First-principles data

1. RhErSr₃O₆ (R-3c), T = 600 K: DFT (r2SCAN) frequency below which heat is carried in 100 nm grains (50%) 76 cm-1, frequency below which heat is carried in 100 nm grains (90%) 202 cm-1